First-principles data

| Formula | Space group | Theory | Formation energy from the elements [eV atom⁻¹] |
|---|---|---|---|
| TaVI6 | P-31m | r²SCAN+U+rVV10 | -0.59 |
| Sr2CePaAs4 | P2/m | r²SCAN+rVV10 | -1.49 |
| La8SiAs3Te4 | R-3m | r²SCAN+rVV10 | -1.78 |
| Cs2KHgBr5 | Cmc2_1 | r²SCAN+rVV10 | -1.53 |
| K3CdF6 | P-1 | r2SCAN | -2.53 |
| NaNi(SO4)2 | C2/m | r²SCAN+U | -1.55 |
| ZrNb3Fe8 | R3m | r2SCAN | -0.05 |
| C4H6BCrF5N2 | C2/c | r²SCAN+rVV10 | -1.13 |